DFT results

formula  symmetry  case  method  remark  result
In-Zn-O in the amorphous phase (In:Zn at. ratio 1:5)  -  Zn atom (bonded to 4 O; 2.64 Å from the defect) at interstitial H (charge +1; as a hydroxyl; nearest metals In at 2.5 Å, Zn at 2.5 Å, Zn at 2.6 Å, Zn at 2.8 Å and Zn at 2.8 Å)  LAK on r2SCAN geometries  such values missed their lab check; a learned potential made the glass; includes a lasting rearrangement of the glass  quadrupole coupling C_Q of ⁶⁷Zn 23.6 MHz
bare Mo(110) slab  -  C atom (in C4H12N2Ti; bonded to 3 H and N; C-N 1.44 Å) of the adsorbed product of the step Ti(NMe2)3* → Ti(NMe2)2* + NMe2* (earlier: Ti(NMe2)4 dissociates at its bond to NMe2), 0.89 nm⁻² coverage  r2SCAN ΔSCF on r2SCAN+rVV10 geometries  not checked against measurements; the product may have lower forms  initial-state part of the C 1s shift (relative to C bonded to 3 H and N in gaseous Ti(NMe2)4, a mean over 8 such atoms, after adding the adsorbate-free surface's work function) 1.40 eV
TiN(111) with NH adsorbed at 100% of the lattice positions that the next N atoms would occupy  -  surface Ti atom (bonded to 3 N, and to F of the adsorbate; 0.7 Å above the adsorbate-free surface's top heavy atom) beside reacted NF3 (split into F2HN (with H from the slab, with no bond to the surface) and F (on Ti)), 1.08 nm⁻² coverage  RPBE ΔSCF on r2SCAN+rVV10 geometries  its lab check passed, but had no case like this; an idealized termination; its calibration, in a metal, may not carry over; other products may be lower  core-level Ti 2p3/2 binding energy (from the Fermi level, calibrated to one measured line) 455.60 eV
rutile SnO2  P42/mnm  Ni on Sn's site, charge -1, spin 3/2, about D2h symmetry, nucleus: Sn with 6 O at 2.06 to 2.07 Å, 5.74 Å from the atom with the most spin, mean of 8 alike  PBEsol on HSE06 geometries  the ground state is unsure; the isotropic part lacks core polarization  isotropic ¹¹⁹Sn hyperfine coupling a -1.32 MHz; axial ¹¹⁹Sn hyperfine coupling b (A∥ = a + 2b) -0.14 MHz